r2SCAN meta-GGA run on hafnium cobalt rhodium antimonide (Hf2CoRhSb2) (Pm, No. 6) finished: energy offset between the first and second valence bands = 0.01 eV
r2SCAN meta-GGA run on Sc-Zr-Au-Ga compound ScZrAu2Ga2 (P-6m2, No. 187) finished: average QTAIM atomic volume of Sc = 11.2 Å3, average QTAIM atomic volume of Zr = 15.0 Å3, average QTAIM atomic volume of Au = 25.1 Å3, average QTAIM atomic volume of Ga = 16.9 Å3
r2SCAN meta-GGA run on Sc-Ni-Zn compound Sc4NiZn3 (P4/mmm, No. 123) finished: ρλ product along the least favorable axis = 13.0 ×10⁻¹⁶ Ω m²
r2SCAN meta-GGA run on thallium uranium oxide (Tl4UO5) (I4/m, No. 87) finished: electron effective mass m* = 48.00 m₀
r²SCAN+rVV10 run on YOBr (R-3m, No. 166) finished: m_e* in the ab plane = 0.83 m₀
r2SCAN meta-GGA run on Zr2FePdCu2In2 (P-4m2, No. 115) finished: highest spin moment in any atom-centred sphere = 2.31 μ_B
r2SCAN meta-GGA run on Ca-Au-Zn compound CaAu2Zn3 (P6/mmm, No. 191) finished: average QTAIM atomic volume of Ca = 14.3 Å3, average QTAIM atomic volume of Au = 25.0 Å3, average QTAIM atomic volume of Zn = 16.2 Å3
r2SCAN meta-GGA run on CeNiP (P63/mmc) finished: Fermi-level DOS projected onto Ce 5d orbitals (per eV per Ce atom) = 0.36, Fermi-level DOS projected onto Ce 4f orbitals (per eV per Ce atom) = 1.57, Fermi-level DOS projected onto Ni 3d orbitals (per eV per Ni atom) = 0.14, Fermi-level DOS projected onto P 3p orbitals (per eV per P atom) = 0.070
r2SCAN meta-GGA run on tantalum telluride (Ta3Te4) (C2/m, No. 12) (remark: metallic, and in good metals electrons carry most of the heat) finished: ratio of bulk to shear moduli (K/G) = 1.60, v_l = 3.65 km/s, transverse acoustic velocity = 2.13 km/s, mean sound speed = 2.36 km/s, θ_Debye = 243 K, minimum phonon thermal conductivity = 0.53 W/mK
r2SCAN meta-GGA run on Nb-Ir-Al compound Nb4Ir5Al (P4/mmm, No. 123) finished: EFG tensor eigenvalue V_zz for Al = -0.33 ×10²¹ V/m², aluminum electric field gradient (EFG) asymmetry parameter = 0.00, unsigned quadrupole coupling constant (QCC) of Al = 1.15 MHz, highest Al NQR frequency = 0.346 MHz
r2SCAN meta-GGA run on Ru3IrO8 (Immm) finished: local magnetic moment on Ir = -0.18 μ_B
r2SCAN meta-GGA run on Y2RhAs (Amm2) finished: interband ε_2 at 3 eV = 14, interband ε_2 at 5 eV = 9.8
r2SCAN meta-GGA run on Ca-Zn-Al compound Ca2Zn2Al (Immm, No. 71) finished: reflectance at a wavelength of 450 nm = 58 %, reflectance at a wavelength of 550 nm = 68 %, reflectance at a wavelength of 633 nm = 70 %, reflectance at a wavelength of 650 nm = 70 %
r²SCAN+U run on CsFePO4·6H2O (P1, No. 1) finished: average QTAIM atomic volume of Cs = 39.5 Å3, average QTAIM atomic volume of Fe = 9.8 Å3, average QTAIM atomic volume of H = 1.6 Å3, average QTAIM atomic volume of P = 2.9 Å3, average QTAIM atomic volume of O = 17.4 Å3
r2SCAN meta-GGA run on Pr3Pt3Sb4 (I-43d) finished: reflectance at a wavelength of 450 nm = 41 %, reflectance at a wavelength of 550 nm = 43 %, reflectance at a wavelength of 633 nm = 38 %, reflectance at a wavelength of 650 nm = 37 %
r²SCAN+rVV10 run on ZrOTe (P4/nmm) finished: DOS effective mass m_d* of the conduction band = 3.0 m₀, conduction band effective density of states N_c at 300 K = 1.3e+20 cm⁻³, energy separation to the next conduction band = 0.28 eV, hole mass = 0.45 m₀, hole density-of-states effective mass = 2.7 m₀, valence-band effective DOS at 300 K = 1.1e+20 cm⁻³